Calculated properties

Crystal, Symmetry, Case, Theory, Remark, Result
"IrO2/o-HfO2/IrO2 stack in short circuit ((001)-oriented Pca2_1 film, O-terminated (100) electrodes)", -, "8 cation planes thick, rutile IrO2 strained to fit the film, abrupt single-domain model, polarization counted from cubic fluorite, polarized from bottom to top, with one O moved from the film's outermost layer into the electrode at the top interface, one per 79 Å², neutral cell, planes counted from the interface that the polarization points away from", r2SCAN+rVV10, not checked against measurements; the electrode is strained by up to 5.1%; the film became distorted at an interface, g(E_F) for cation layer 7 0.0027 per eV per cation; g(E_F) for cation layer 8 0.050 per eV per cation
CH3CCHC(CH2)O* dissociation to CH2CCHC(CH2)O* and H* on NiSi(010) with mixed Ni/Si termination (indexed with b < a < c), -, -, harmonic transition-state theory on r2SCAN+rVV10//rev-vdW-DF2, the same calculation in rev-vdW-DF2 missed its lab check on barriers, "log10 of the forward rate coefficient in s⁻¹ at 200 °C 3.2; log10 of the forward rate coefficient in s⁻¹ at 300 °C 4.8; log10 of the forward rate coefficient in s⁻¹ at 400 °C 6.0; log10 of the reverse rate coefficient in s⁻¹ per surface site at 300 °C, for unit coverages of the reacting species 4.1"
the gas-phase dissociation ScH(NMe2)2⁺ → ScH(NMe2)⁺ + NMe2, -, -, ωB97M-V//ωB97X-D3(BJ), not checked against measurements, E_diss at 0 K 2.18 eV
adsorbate-free Ir(111), -, "band of the C-H stretch of CH3 bonded to C (the lower in wavenumber of 2 such; one mode per cell) at the reacting site after the step Pt(MeCp)Me3 → Pt(MeCp)Me2* + Me*, 1.0 nm² cell", rev-vdW-DF2, "other bonds also changed, which the equation doesn't show; the product may have lower forms", average bond length for the stretching mode 1.119 angstrom
gas-phase reaction Sc(SiH3)Cl2 → ScCl2 + SiH3, -, -, a collision-limit estimate on PBE0-D3(BJ), not checked against measurements, log10 of the upper limit to the high-pressure-limit rate constant (s⁻¹) at 400 °C 0.0
p(2×2) buckled-dimer model of the bare Si0.5Ge0.5(100) surface, -, "one impact of a neutral 50 eV Ar atom, incident along the normal, on a line that passes 0.80 Å from Ge at the top and 1.81 Å from Ge 1.5 Å below the top, slab at 0 K, at the moment of the greatest force on the projectile", PBEsol on r2SCAN geometries, "not checked against measurements; one trajectory, not a mean", potential energy with respect to the substrate at rest and the projectile at infinite separation 20.90 eV
Zn2SnO4 (P4122) with Mo at 3.1×10²¹ cm⁻³ on 25% of Sn sites, -, "periodic array of neutral dopants, at the undoped r2SCAN lattice, no spin-orbit coupling", HSE06 on r2SCAN geometries, not checked against measurements, "band center of the minority-spin Mo d impurity band in the conduction band relative to E_VBM 5.33 eV; minority-spin Mo d conduction-band level bottom above the VBM 4.66 eV; top of the minority-spin Mo d-derived conduction-band states, measured from the valence band maximum 5.75 eV; minority-spin Mo d-level occupancy in the CB 0.0 %; fraction of the minority-spin Mo d conduction-band state localized on Mo 70 %"
zinc blende indium(III) phosphide, -, "As-for-In substitution, charge +1, spin 1/2, about Td symmetry, nucleus: P with 1 As at 2.47 Å and 3 In at 2.60 Å, with the most spin, mean of 4 alike", DD-PBE0 on HSE06 geometries, the isotropic part lacks core polarization, ³¹P Fermi contact hyperfine constant 212 MHz; ³¹P anisotropic hyperfine coupling constant b (A∥ = a + 2b) 52.5 MHz
amorphous Al2O3 on amorphous In3GaZn2O8, -, "O atom (bonded to 1 Zn at 1.84 Å, 1 Ga at 1.86 Å and 1 In at 2.17 Å; 3.8 Å from the defect's centre; 1.8 Å into the amorphous In3GaZn2O8 from the interface) at an In vacancy with added 2 H (charge -1; 2.0 Å into the amorphous In3GaZn2O8 from the interface) in a stack", HSE06 ΔSCF, atoms' shifts narrowly missed their lab check; one small model of the interface, "O 1s core-electron binding energy shift (ΔCEBE), zeroed at the interior average of the amorphous In3GaZn2O8 film without the defect -0.78 eV"
an O vacancy with added N near the interface of orthorhombic HfO2(100) on amorphous SiO2, -, 0.7 Å into the orthorhombic HfO2 from interface 1, HISS, one site in one model; not checked against measurements, "energy released on binding a free N atom, with the defect in charge state +1 both before and after 3.89 eV; energy released on binding a free N atom, with the defect in charge state 0 both before and after 6.10 eV; binding energy (positive if bound) relative to a free N atom (Fermi level at the CBM of orthorhombic HfO2) 9.28 eV"
rutile germania, -, "Pt-for-Ge substitution, with the pure elements as reservoirs", DFT-HSE06, a hybrid suits this metal reservoir poorly; not checked against measurements, "midgap formation energy 3.65 eV; energetically most favorable charge state, Fermi level halfway between VBM and CBM 0.00 e; defect formation energy at the valence band maximum (q = +1) 3.16 eV; defect formation energy at the valence band maximum (q = 0) 3.65 eV"
otherwise H-covered Si(110), -, "band of the Si-H stretch of SiH3 bonded to Ge (one mode per cell) at the reacting site after the step Si2H6(g) → SiH3* + SiH3* (at two bonded surface atoms (bare Si and bare Ge)), 1.3 nm² cell", rev-vdW-DF2, not checked against measurements; the product may have lower forms, IR intensity per cell from the dynamic dipole normal to the surface 0.0 km/mol
cubic yttria, "Ia-3, no. 206", "Ca-for-Y substitution next to a Si-for-Y substitution, charge -1, spin 1/2, on the Y site with 6 O at a mean 2.28 Å and the Y site with 6 O at a mean 2.28 Å, about C1 symmetry, nucleus: Si with 4 O at 1.66 to 1.70 Å, part of the defect, 3.75 Å from the atom with the most spin", DD-PBE0 on HSE06 geometries, this charge is never the stable one, net unpaired spin inside the atomic Voronoi polyhedron 0.005 electrons
"hydroxylated α-cristobalite SiO2(101) (single silanols, 4.9 OH/nm²)", -, "band of the bend of OH bonded to Mo (the higher in wavenumber of 2 such; one mode per cell) at the reacting site after the step O-MoCl3(OH)* + H2O → O-MoCl2(OH)2* + HCl (earlier: MoCl5 binds at O-H and loses Cl as HCl, then H2O replaces the grafted group's Cl with OH, releasing HCl), 1.6 nm² cell", r2SCAN+rVV10, such values missed their lab check in r2SCAN+rVV10; the product may have lower forms, band position (harmonic approximation) 1131 cm-1; vibrational wavenumber in the harmonic approximation with hydrogen exchanged for deuterium 827 cm-1
hydroxylated α-Al2O3(0001) termination with 15.3 μ-OH/nm², -, "Cl atom (bonded to Ta; accepting 2 H bonds from O; one of 5 alike) of intact adsorbed TaCl5, coverage 0.73 per nm²", HSE06 ΔSCF on r2SCAN+rVV10 geometries, not checked against measurements; a bond of the surface opens, "Cl 2p3/2 chemical shift referenced to gas-phase TaCl5, mean of 5 Cl bonded to Ta -2.75 eV"
β-Si3N4(0001) with 6.0 NH2 and 6.0 NH per nm², -, "band of the N-C stretch of CH2 bonded to C and N (mixed with the C-C stretch of CH3 bonded to C; rock of CH3 bonded to C; the lower in wavenumber of 2 such; one mode per cell) at the reacting site after the step N-H* + Hf(NEtMe)4 → N-Hf(NEtMe)3* + HNEtMe, 1.5 nm² cell", DFT-PBEsol, not checked against measurements; the product may have lower forms, IR intensity per cell from the dynamic dipole normal to the surface 1.4 km/mol